Simulation summary

gas-phase dissociative ionization e⁻ + HfCl2(OMe) → HfCl2⁺ + OCH3 + 2 e⁻ by ωB97M-V//ωB97X-D3(BJ) (remark: not checked against measurements) => thermodynamic threshold (T = 0 K) 12.74 eV
crystalline germanium (Fd-3m) with 6.8×10²⁰ cm⁻³ of arsenic impurities occupying 1.56% of the lattice sites, neutral dopants in a periodic supercell, undoped r2SCAN lattice parameters by r2SCAN (remark: not checked against measurements; rough, as the carriers share unlike valleys) => computed lattice-strain contribution to the doping-induced band gap change -0.019 eV
H-covered Ge(001)-2×1, reaction Ge2H6(g) + H* → GeH3* + GeH4(g) (exchange with a surface group; the molecule's Ge atom gives one of its own H atoms to the leaving group, and takes the surface's) at a surface Ge atom, 2.56 nm² cell by r²SCAN+rVV10 (remark: not checked against measurements) => binding energy before reaction (negative if bound) -0.38 eV, reaction energy ΔE, separated reactants → separated products -0.28 eV, reaction energy from separated reactants to adsorbed products, before desorption -0.50 eV, desorption energy of the gaseous product 0.22 eV
a-HfO2 with a surface OH coverage of 6.7 per nm², HfI4 adsorbed on a full inhibitor layer of (dimethylamino)trimethylsilane (bound by SiMe3(NMe2) + H* → SiC3H9* + C2H7N; 2.5 per nm²), slab cell with a surface area of 1.19 nm² by transition-state theory on ωB97M-V//r²SCAN+rVV10 (remark: not checked against measurements; one patch of a glass that a learned potential made; with estimated vibrations) => Arrhenius E_des for intact molecular desorption at 250 °C 1.47 eV, log10 k_des (k_des in s⁻¹) for desorption of the intact molecule at 150 °C 1.3, log10 k_des (k_des in s⁻¹) for desorption of the intact molecule at 250 °C 4.7, log10 k_des (k_des in s⁻¹) for desorption of the intact molecule at 350 °C 7.0
gas-phase electron–IrBr2 collision process yielding the IrBr⁺ fragment ion, a neutral Br atom and 2 free electrons by PBE0-D3(BJ)//ωB97X-D3(BJ) (remark: not checked against measurements) => thermodynamic threshold (T = 0 K) 12.29 eV
clean Co(0001), reaction [C2H3O2]* + MoO2Cl2 → Cl* + [C2H3O2]MoO2Cl* at a full inhibitor layer of acetic acid (bound by AcOH → C2H3O2* + ½ H2; 6.8 per nm²), surface cell area 1.47 nm², p = 10 Pa by transition-state theory on rev-vdW-DF2//r²SCAN+rVV10 (remark: not checked against measurements; no saddle was found; the adsorbed precursor is ionized, so this holds only at about one per cell; the products lie above the transition state; with estimated vibrations) => log10 of forward reaction events per site per second at 400 °C, disregarding the reverse reaction 0.2
H2 + holey h-BN system (one molecule on a free-standing single layer, six atoms of one ring removed, 6 rim atoms bearing one H apiece) by transition-state theory on HSE06-D3(BJ) on r²SCAN+rVV10 geometries (remark: not checked against measurements; rough, by a factor of ten or more; no tunnelling) => log10 of the permeation rate per pore in s⁻¹ from the gas at 1 bar and 25 °C -5.3, log10 of the permeation rate per pore in s⁻¹ from the gas at 1 bar and 400 °C 1.8
O-site N near the a-Al2O3/a-InGaZnO4 interface, at a depth of 2.5 Å in amorphous InGaZnO4 from interface 1 by TASK (remark: one site in one model; includes a wider rearrangement of the stack; its depth differs with its charge; the same calculation in HSE06 missed its lab check) => thermodynamic transition level ε(+3/+1) relative to the valence band maximum of amorphous InGaZnO4 1.03 eV
OsAl in amorphous form, melt-and-quench method by PBEsol (remark: a learned potential made the glass) => DOS at EF 0.58 states/(eV atom), energy above the Pm-3m crystal 0.302 eV/atom
In-Ga-Zn oxide (amorphous, 1:3:6 metal atomic ratio), Ga atom (bonded to 4 O at 1.83 to 1.86 Å), pristine, quenched model 4 by r2SCAN (remark: such values missed their lab check; a learned potential made the glass) => C_Q(⁷¹Ga) 18.0 MHz, quadrupolar asymmetry 0.43
rutile GeO2 (P42/mnm), fluorine interstitial, lowest-energy structure on the migration pathway by PBEsol (remark: a rival form or path lies close; not checked against measurements) => relaxation volume in charge state +1 with the Fermi level at the valence band maximum 11.9 Å³, defect relaxation volume in charge state +1 at EF = E_CBM 20.2 Å³
a-SiO2 with a surface OH coverage of 4.1 per nm², reaction [C4H9O3P]H* + HfCp(NMe2)3 → [C4H9O3P]Hf(C5H5)(NMe2)2* + HNMe2 (HfCp(NMe2)3 = (cyclopentadienyl)tris(dimethylamido)hafnium) at a full inhibitor layer of butylphosphonic acid (bound by BuPO3H2 + OH* → PC4H10O3* + H2O; 3.4 per nm²), slab cell with a surface area of 1.45 nm² by ωB97M-V//r²SCAN+rVV10 (remark: not checked against measurements; one patch of a glass that a learned potential made; the slab has a lower form; the top may be a constrained point on the way into the layer) => apparent activation energy relative to the separated reactants -0.67 eV
hexagonal La2O3 (P-3m1), zinc substituting for lanthanum, total magnetic moment 0 μB for q = -1 and 1 μB for q = -2 by HSE06 (remark: one charge is never the lowest (negative U)) => mass-weighted lattice relaxation ΔQ between the -1 and -2 charge states 6.55 amu^½ Å, maximum atomic displacement between charge states -1 and -2 0.70 Å
otherwise adsorbate-free Si(001)-(2×1), reaction SiCl3* → SiCl2* + Cl* (decomposition of an adsorbed fragment; the group's Cl moves to a surface Si atom that is two bonds from its site, and its Si atom bonds to a surface Si atom that is two bonds from its site) at the two atoms of one dimer (Si-SiCl3 and Si-Cl), lateral cell area of 2.36 nm² by rev-vdW-DF2//r²SCAN+rVV10 (remark: not checked against measurements) => E_rxn to the product, at the best site located -0.68 eV
first intermediate in the aqueous cleavage of the Ti-N bond of Ti(OOH)(OH)2-NHTi(OH)3 (a cluster model of titanium nitride in peroxide) by HO2⁻ (keeping its O-O bond), 3 further explicit waters, etchant at 1 mol/L, a path on which the metal first binds the new group; at this point: with the bond whole and a new group other than water on the metal by ωB97M-V/SMD//B3LYP-D4 => Wiberg bond index of the Ti–N bond to the leaving group 0.44, net atomic charge of the titanium centre from intrinsic atomic orbitals 1.35 e, IAO-derived partial atomic charge on the N being displaced -0.97 e
NEtMe2 adsorbed on bare Cu(111), molecularly adsorbed at 1.14 per nm² by r²SCAN+rVV10 => min. d(N–Cu), adsorbate N to surface Cu 2.23 Å, maximum change in C–N bond length upon adsorption 0.030 Å